Simulation summary

compound  case  method  remark  ΔE<sub>B</sub>(Ga 1s, initial state) with respect to the pristine-film Ga average [eV]  Ga 1s binding energy shift without final-state effects, relative to the same atom in the absence of the defect [eV]
InGaZnO<sub>4</sub> (amorphous, low density, 5.24 g/cm³)  Ga atom (with a share of the trapped electrons; neighbours O at 1.81 and 1.94 Å; H at 1.82 Å; nearest metal In at 2.61 Å; 1.72 Å from the defect) at an O vacancy holding one H (charge -1; as H on metal; the missing O was bonded to 2 Ga and 1 Zn; nearest metals Ga at 1.7 Å, Ga at 1.8 Å, Zn at 3.1 Å, Zn at 3.3 Å and In at 3.4 Å)  r2SCAN meta-GGA  not checked against measurements; a learned potential made the glass; metals trap two of the electrons, and in HSE06 such forms are almost never as stable as charge +1; without the cell's charged background, about 0.2 eV higher per unit of positive charge; with the core hole its sign may differ  0.55  0.95